Calculated properties

Crystal	Case	Functional	Remark	Signed distance from the film's outermost cation plane to its outermost nitrogen atom (outward positive) [angstrom]
a shorted capacitor of wurtzite Al0.67Sc0.33N (0001) between Pt(111) electrodes	8 cation planes thick, ordered alloy with zigzag chains of the rarer cation, fcc Pt strained to fit the film, single domain, with 1/3 F added for each outermost cation at its top interface, polarized toward the top interface, at the interface that the polarization points toward	r2SCAN+rVV10	not checked against measurements; the film reconstructed here	1.07